Q: What does MACE-MPA-0 (machine-learned potential) give for tetragonal Cr5Ir (P4/mmm)?
A: The heat of formation is 0.03 eV atom⁻¹.

Q: What does PET-OMat-S (machine-learned potential) give for Fe5CoPd6 (Immm)?
A: The heat of formation is -0.05 eV atom⁻¹.

Q: What does SevenNet-l3i5 (machine-learned potential) give for monoclinic Ca2LaInCu2Se6 (Pm)?
A: The heat of formation is -1.20 eV atom⁻¹.

Q: What does HSE06 give for rhombohedral BeCd6Se7 (R3)?
A: The heat of formation is -0.76 eV atom⁻¹.

Task: estimate the r²SCAN+rVV10 result for PdNiSn (P-62m).
Answer: heat of formation -0.28 eV atom⁻¹

Task: estimate the RPA@r²SCAN result for rhombohedral Sb2AsTe (R-3m).
Answer: heat of formation 0.08 eV atom⁻¹

Q: What does SevenNet-0 (machine-learned potential) give for trigonal MgHfF6 (P-31c)?
A: The heat of formation is -3.71 eV atom⁻¹.

Q: What does PET-OMAD-S (machine-learned potential) give for triclinic Cu3AgAl3 (P1) (ordering with P1 symmetry, 42% of pairs unlike)?
A: The heat of formation is -0.12 eV atom⁻¹.

Task: estimate the HSE06+D3(BJ) result for Cu2Te (Cmcm) (remark: doubtful: it relaxed to a cell whose proportions differ from the given one's by over 8%).
Answer: heat of formation 0.03 eV atom⁻¹
Experiment gives Cu2Te (phase not stated) a formation enthalpy of -10 kcal/mol (298 K).

Task: estimate the r²SCAN+D3(BJ) result for CdSn2ZnO4 (Imm2).
Answer: heat of formation -1.23 eV atom⁻¹

Q: What does SevenNet-l3i5 (machine-learned potential) give for SnGe4Se5 (C2/m)?
A: The heat of formation is -0.25 eV atom⁻¹.

Task: estimate the r²SCAN result for rhombohedral Co5PdCu2 (R3m).
Answer: heat of formation 0.04 eV atom⁻¹

Task: estimate the GGA-PBEsol result for tetragonal La4InTe2S (I4/mmm).
Answer: heat of formation -1.41 eV atom⁻¹

Task: estimate the GGA-PBEsol result for orthorhombic LiLaTi2O6 (Amm2).
Answer: heat of formation -3.15 eV atom⁻¹

Task: estimate the r²SCAN-L result for CuAu5In2 (Pmm2) (remark: doubtful: it includes the strain energy of another functional's geometry).
Answer: heat of formation -0.09 eV atom⁻¹

Task: estimate the r²SCAN+SOC result for monoclinic Au8Zn3 (C2/m) (remark: doubtful: it includes the strain energy of another functional's geometry).
Answer: heat of formation -0.15 eV atom⁻¹